Computed values

Crystal & Symmetry & Method & Bulk modulus [GPa] \\
\hline
Au3NbSe3Te & R3m & DFT-PBEsol & 35 \\
MnPtPd2 & P4/mmm & DFT (LDA) & 225 \\
Zn$_{4}$Hg$_{3}$Te$_{7}$ & Cm & Stillinger-Weber (force field) & 48 \\
Ag6Pd & R-3 & DFT-PBEsol & 129 \\